First-principles data

sodium metaborate (R$\bar{3}$m) by r2SCAN => calculated lowest direct bandgap 5.05 eV
RbSmTe$_{2}$ (R$\bar{3}$m) by PBE => formation enthalpy -1.41 eV/atom